DFT results

TaNbCSe2 in C2/m
functional: rVV10
bulk modulus: 68 GPa

B19 TiPt in Pmma, +4.5% uniaxial strain parallel to [001]
functional: HSE12s+SOC
lowest optical phonon at the zone centre (negative if imaginary): 67.40 cm⁻¹